Task: estimate the r2SCAN ΔSCF on r2SCAN+rVV10 geometries result for a surface Cu atom (bonded to 9 Cu, and to Nb of the adsorbate; level with the adsorbate-free surface's top heavy atom) beside intact adsorbed NbF5 on bare (111)-oriented copper surface (at a coverage of 1.14/nm²) (remark: its lab check passed, but had no case like this).
Answer: Cu 2p3/2 BE (vs. EF, one-point calibration to experiment) 932.71 eV, Cu 2p3/2 binding energy shift relative to the substrate peak -0.09 eV, ΔBE_initial(Cu 2p3/2) vs. substrate peak -0.11 eV and Cu 2p3/2 final-state shift vs. the substrate line 0.02 eV